DFT results

formula, symmetry, system, method, remark, result
C5H6(a) → C5H5(a) + H(a) on TiN(100) (N/Ti-terminated), -, -, optB88-vdW//rev-vdW-DF2, not checked against measurements, "reaction energy relative to isolated adsorbed species, without coadsorbate interactions -0.34 eV"
atomic O adsorbed on β-Si3N4(0001) with 6.0 OH and 6.0 NH per nm², -, coverage 0.67 per nm², rev-vdW-DF2//r2SCAN+rVV10, "not checked against measurements; the surface is metastable, as it has a lower form; a bond of the surface opens", "adsorption energy, defined as E(adsorbate/surface) − E(surface) − E(free adsorbate) -2.68 eV; adsorption energy referenced to half a gas-phase O2 molecule 0.40 eV"
OSG network (SiCOH) of composition Si22C22O33H66 with as many CH3 groups as silicon atoms, -, "reaction Si-CH3 + HCl → Si-Cl + CH4 of one molecule with one Si-CH3 bond, minimum from a search over such bonds", r2SCAN on r2SCAN+rVV10 geometries, the same calculation in r2SCAN+rVV10 missed its lab check on reaction energies; the glass is a bond-switching model, "reaction energy (relative to the gas-phase molecule and pristine glass, by-product in the gas phase, negative if exothermic) -1.25 eV"
SiClN(CH3)2 adsorbed on Si-terminated ZrSi2(021) (axes c < a < b), -, -, rev-vdW-DF2, -, "shortest bond between an Si atom of the adsorbate and an Si atom of the surface 2.35 angstrom; shortest Si-Zr distance (adsorbate Si, surface Zr) 2.98 angstrom; intra-adsorbate C–N bond length 1.48 angstrom; intra-adsorbate N–Si bond length 1.79 angstrom; intra-adsorbate Si–Cl bond length 2.11 angstrom"
one Fe atom on a free-standing trigonal-prismatic (1H) WSe2 monolayer lacking one Se atom in the upper face and the Se atom directly beneath it, -, -, HSE06+rVV10 on r2SCAN+rVV10 geometries, the same calculation in r2SCAN+rVV10 missed its lab check, "adsorption energy at the most stable site, relative to the isolated atom (positive = bound) 2.86 eV; energy of the transition state for crossing the sheet, with the free atom as zero -0.53 eV; relative energy of the deepest site (zero: adatom on pristine sheet) -2.52 eV; transition-state energy of through-layer migration, adatom on the pristine layer as reference -0.19 eV"
Σ9 (114)[1-10] STGB in fcc Ir, -, -, RPBE, the same calculation in r2SCAN missed its lab check; a lower structure may exist, GBE (grain boundary energy) 1.478 J/m2
bare Ru(0001), -, "reaction [C2H5S]* + HfCp(NMe2)3 → NMe2* + [C2H5S]Hf(C5H5)(NMe2)2 (HfCp(NMe2)3 = (cyclopentadienyl)tris(dimethylamido)hafnium) at a full inhibitor layer of ethanethiol (bound by EtSH → C2H5S* + ½ H2; 6.3 per nm²), less one molecule per cell,, 1.57 nm² cell", rev-vdW-DF2//r2SCAN+rVV10, "not checked against measurements; from a constrained structure, not a true saddle", apparent barrier (transition state vs. separated reactants) 4.04 eV; Ea from the adsorbed state 4.63 eV
reaction Ni(tmeda)Cl2* + SiCl3* → Ni(tmeda)Cl* + SiCl4* on Si-terminated NiSi2(111), -, tmeda: tetramethylethylenediamine, r2SCAN+rVV10//rev-vdW-DF2, "the same calculation in rev-vdW-DF2 missed its lab check; close to its periodic image, so may depend on the cell's size; the path may rise further; only an estimate, as no saddle converged", activation barrier with respect to the separately adsorbed reactants 0.62 eV
InGaZnO4 (amorphous), -, "Ga atom (bonded to 5 O; 3.99 Å from the defect) at an O vacancy holding one H (charge -1; as H on metal; the missing O was bonded to 1 Ga and 2 Zn; nearest metals Ga at 1.7 Å, Zn at 1.9 Å, Zn at 2.1 Å, Ga at 3.2 Å and Ga at 3.6 Å)", LAK on r2SCAN geometries, "such values missed their lab check; a learned potential made the glass; it may ionize in a larger cell; metals trap two of the electrons, and in HSE06 such forms are almost never as stable as charge +1", ⁷¹Ga quadrupolar coupling constant C_Q 22.6 MHz
bare monoclinic ZrO2(-111), -, "surface Zr atom (bonded to 6 O, and to F and C of the adsorbate; 1.2 Å below the adsorbate-free surface's top heavy atom) beside reacted hexafluorobutadiene (split into C4F4 (on O and Zr) and 2 × F (on Zr)), coverage 0.75 per nm²", r2SCAN ΔSCF on r2SCAN+rVV10 geometries, "its lab check passed, but had no case like this; other products may be lower; less sure for a transition metal in a compound", "Zr 3d5/2 BE shift from the substrate signal 0.03 eV; Zr 3d5/2 core-level shift excluding final-state screening, relative to the same line of the substrate -0.01 eV; core-hole screening contribution to the Zr 3d5/2 BE shift relative to the substrate signal 0.04 eV"
cubic elemental silver, Fm-3m, Nb_{Ag}, PBEsol + defect scattering theory, it's magnetic in only some functionals, Δρ0/c in the dilute limit 18.6 μΩ cm per at.%
bcc tungsten, -, "interstitial B diffusion, path: the lowest for long-range travel", PBEsol, this method missed its lab check, "minimum eigenvalue of ΔPij = Pij(saddle) − ⟨Pij(ground state)⟩, averaged over orientations, P being the elastic dipole tensor (positive for expansion) -12.0 eV; intermediate principal value of the saddle-point elastic dipole tensor relative to the orientation-averaged ground state (positive = expansive) 8.5 eV; max. principal value of the migration dipole tensor, transition state minus orientational average of the ground state (> 0 for expansion) 8.5 eV"